Calculated properties

EAM (force field) gives ordered W<sub>0.5</sub>Mo<sub>0.5</sub> (Cmmm) (under biaxial strain of +2% in the (100) plane, other dimensions fixed) a lowest zone-centre optic mode frequency (negative when imaginary) of 142.4 cm⁻¹.